First-principles data

Calculations on Al2AsSb (R3m) (+3% uniaxial strain along [11-20]) with GGA-PBE (remark: without LO-TO splitting) yield a highest Γ-point phonon frequency of 343 1/cm.

With PET-OMAD-S+D3(BJ) (machine-learned potential), we obtain for BiInSe₂Te (R3m) a ΔE_f of -0.34 eV per atom.